{"compound": "O interstitial near the amorphous HfO2/amorphous SiO2 interface", "system": "1.8 Å into the amorphous HfO2 from interface 2, bonded to 4 Hf at charge +2, bonded to 2 Hf + 1 Si at charge -2", "method": "HSE06 hybrid DFT", "remark": "one site in one model; a metastable level; includes a wider rearrangement of the stack; the defect moves or rebonds away from this site; not converged with the cell's size; this method missed its lab check", "(+1/0) charge transition level above the VBM of amorphous SiO2 [eV]": 1.45, "(+1/0) charge transition level below the CBM of amorphous SiO2 [eV]": 6.02, "(0/-1) charge transition level above the VBM of amorphous HfO2 [eV]": 2.10, "(0/-1) charge transition level below the CBM of amorphous HfO2 [eV]": 3.45, "(0/-1) charge transition level above the VBM of amorphous SiO2 [eV]": 2.59, "(0/-1) charge transition level below the CBM of amorphous SiO2 [eV]": 4.88}
{"compound": "SiF2I2 adsorbed on Si-terminated PtSi(011) (axes b < a < c)", "method": "rev-vdW-DF2", "ΔE_ZPE upon adsorption [eV]": 0.02, "adsorbate net charge from Bader charge analysis [e]": 0.00, "ΔΦ (after minus before adsorption) at one adsorbate per 1.58 nm² [eV]": 0.03, "highest-frequency harmonic mode of the adsorbate [cm⁻¹]": 912}
{"compound": "pristine Al(111) surface", "system": "reaction MoO2Cl2 → MoOCl2* + O* (dissociative adsorption), 1.10 nm² supercell", "method": "r2SCAN+rVV10", "remark": "not checked against measurements", "E_rxn at the most stable site found (product vs. separated reactants) [eV]": -3.88}
{"compound": "bare Re(0001)", "system": "etch step CCl4(g) → CCl3 (on 2 Re) + Cl (on 3 Re), where the CCl3 is held only through its Cl, with no bond from its C to the surface (CCl4 breaking its C-Cl bond), 1.05 nm² cell", "method": "r2SCAN+rVV10", "remark": "not checked against measurements; a far lower form of the product probably exists", "reaction energy with the separated reactants as the zero of energy [eV]": -2.45}
{"compound": "CuAl", "space_group": "C2/m", "system": "(111) surface, outer planes as cut: Al2/Cu2/Al2/Cu at depths of 0.0/0.4/0.7/1.5 Å, axes: 12.1 × 4.1 × 6.9 Å", "method": "r2SCAN+rVV10//rev-vdW-DF2", "remark": "not checked against measurements", "specific surface energy (at mid-range chemical potentials) [J/m2]": 1.7}
{"compound": "bare Ru(0001)", "system": "RuO4 adsorbed, 1.01 nm² cell", "method": "transition-state theory on r2SCAN+rVV10", "remark": "a lower, reacted state exists", "Arrhenius Ea for molecular desorption at 250 °C [eV]": 4.70, "base-10 logarithm of the Arrhenius A factor for non-dissociative desorption in s⁻¹ at 250 °C": 16.8, "log10(k_des/s⁻¹) for molecular desorption at 150 °C": -39.2, "log10(k_des/s⁻¹) for molecular desorption at 250 °C": -28.5, "log10(k_des/s⁻¹) for molecular desorption at 350 °C": -21.2, "log10(k_des/s⁻¹) for molecular desorption at 450 °C": -16.0}
{"compound": "CH3NH2* → CH2NH2* + H* step on the Si-terminated RhSi(011) slab (MnP prototype, axes b < a < c)", "method": "optB88-vdW//rev-vdW-DF2", "remark": "not checked against measurements", "energy change of the surface reaction, each species adsorbed on its own [eV]": 0.53}
{"compound": "first intermediate in the aqueous cleavage of the Si-N bond of Si(OSiH3)(NH2)2-NHSiH3 (a cluster model of silicon oxynitride) by HF", "system": "3 further explicit waters, etchant at 1 mol/L, associative path; at this point: adduct", "method": "ωB97M-V/SMD//B3LYP-D4", "Wiberg bond order between the central Si and the leaving N": 0.77, "IAO charge on the central Si atom [e]": 1.80, "IAO atomic charge on the departing N atom [e]": -1.18, "Wiberg bond order of the new Si–F bond": 0.46}
{"compound": "gaseous TiCpCl", "system": "name: chloro(cyclopentadienyl)titanium", "method": "ωB97X-D3(BJ)", "net Hirshfeld charge on the Ti atom [e]": 0.38, "net Hirshfeld charge on the C₅H₅ ligand [e]": -0.08, "net Hirshfeld charge on the Cl atom [e]": -0.30, "Hirshfeld spin population ρ_spin(Ti)": 1.81, "Hirshfeld spin on Cp": 0.17, "Hirshfeld spin population ρ_spin(Cl)": 0.03}
{"compound": "the reaction NH3* + Cl* → NH2* + HCl* on Al/Sc-terminated Al3Sc(111)", "method": "rev-vdW-DF2", "remark": "not checked against measurements", "energy change of the surface reaction, each species adsorbed on its own [eV]": 1.38}
{"compound": "CH3C(CH)N adsorbed on Mo(321)", "method": "r2SCAN+rVV10//rev-vdW-DF2", "remark": "the same calculation in rev-vdW-DF2 missed its lab check", "formation energy relative to CH4(g), NH3(g) and H2(g) [eV]": 1.30}
{"compound": "amorphous mixed oxide of indium, gallium and zinc in the atomic proportions 1:3:2", "system": "O atom (bonded to 1 In, 1 Ga and 3 Zn at 2.01 to 2.31 Å), quenched sample no. 3, free of defects", "method": "HSE06 on r2SCAN geometries", "remark": "such values missed their lab check; a learned potential made the glass", "¹⁷O NMR quadrupolar coupling parameter C_Q [MHz]": 1.75}